K2NiF2Br2 (space group C2/m, no. 12) was studied in r2SCAN+rVV10 (remark: doubtful), where its hole effective mass mh* harmonically averaged over directions equals 3.069 m_e.

Within HLE17, SnPbSi2S6 (space group P312, no. 149) is found to have a hole effective mass mh* harmonically averaged over directions of 1.810 m_e.